{"compound": "IrBiS", "space_group": "P2₁3, cubic", "system": "-3.6% [001] uniaxial strain", "method": "DD-r2SCANH", "calculated band gap Eg [eV]": 1.2}